DFT results

Q: What does optB86b-vdW give for the gallium antimonide Ga2Sb (#194) (-1.2% uniaxial strain along [0001]) (remark: doubtful)?
A: The mean density of states in a window of roughly ±0.2 eV centred on EF is 0.430 states/eV per atom.

Task: estimate the WC result for the yttrium ruthenium silicide Y2RuSi (#123) (on the lattice of Y2RuAl).
Answer: mean density of states in a window of roughly ±0.2 eV centred on EF 0.505 states/eV per atom and average band velocity magnitude at EF 5.372 10⁵ m/s

Task: estimate the r²SCAN result for intermetallic TaMoCo6 (#187).
Answer: mean density of states in a window of roughly ±0.2 eV centred on EF 0.924 states/eV per atom

Q: What does HSE06 give for intermetallic PdAu2Zn2 (#166) (-0.5% biaxial strain in the (0001) plane)?
A: The mean density of states in a window of roughly ±0.2 eV centred on EF is 0.178 states/eV per atom, the strain energy per atom is 0.605 meV atom⁻¹ and the average in-plane normal stress (+ tensile, − compressive) is -1.166 GPa.

Task: estimate the PBEsol result for intermetallic BaPdCdGa (#160) (-2% uniaxial strain along [0001]).
Answer: mean density of states in a window of roughly ±0.2 eV centred on EF 0.608 states/eV per atom, average band velocity magnitude at EF 4.680 10⁵ m/s, strain energy per atom 1.445 meV atom⁻¹ and stress along the uniaxial loading direction (positive for tension) -0.861 GPa

Task: estimate the PBEsol result for Cu2GeS2Se (#44).
Answer: mean density of states in a window of roughly ±0.2 eV centred on EF 0.064 states/eV per atom, G_Hill 33.51 GPa, E_VRH 88.36 GPa, polycrystalline Poisson's ratio ν (Hill average) 0.318, aggregate compressional wave velocity VP 5.011 km s⁻¹ and S-wave velocity of the polycrystalline material 2.587 km s⁻¹

Task: estimate the rMS-RPBEl result for intermetallic HfTiIn (#129) (on the lattice of HfZrIn).
Answer: mean density of states in a window of roughly ±0.2 eV centred on EF 0.969 states/eV per atom

Task: estimate the HISS result for Li3Tl (Fm-3m).
Answer: mean density of states in a window of roughly ±0.2 eV centred on EF 0.335 states/eV per atom and average band velocity magnitude at EF 9.937 10⁵ m/s

Task: estimate the PBEsol result for the cadmium lead selenide Cd3PbSe4 (#47).
Answer: mean density of states in a window of roughly ±0.2 eV centred on EF 0.127 states/eV per atom, G_Hill 29.30 GPa, E_VRH 76.44 GPa, polycrystalline Poisson's ratio ν (Hill average) 0.304, aggregate compressional wave velocity VP 3.722 km s⁻¹ and S-wave velocity of the polycrystalline material 1.974 km s⁻¹

Q: What does r2SCAN+SOC give for the hafnium lead germanide Hf4PbGe (#97)?
A: The mean density of states in a window of roughly ±0.2 eV centred on EF is 0.367 states/eV per atom.

Task: estimate the r2SCAN+SOC result for intermetallic Mg2Pd3Sn (#164).
Answer: mean density of states in a window of roughly ±0.2 eV centred on EF 0.332 states/eV per atom

Task: estimate the PBEsol result for the yttrium titanium fluoride YTiF6 (#225).
Answer: mean density of states in a window of roughly ±0.2 eV centred on EF 0.879 states/eV per atom, near-EF spin polarization 100 %, G_Hill 34.32 GPa, E_VRH 91.38 GPa, stiffness matrix element C11 233.7 GPa and stiffness matrix element C12 18.67 GPa